Computed values

m-O2Zr, N_O–N_O center, charge +2, spin 1, on the O site with 3 Zr at a mean 2.09 Å and the O site with 3 Zr at a mean 2.09 Å, about C1 symmetry, nucleus: Zr with 6 O at 2.07 to 2.26 Å and 1 N at 2.28 Å, 2.28 Å from the atom with the most spin / HSE06 (remark: the ground state is unsure; the isotropic part lacks core polarization) / ⁹¹Zr anisotropic hyperfine coupling constant b (A∥ = a + 2b): -3.98 MHz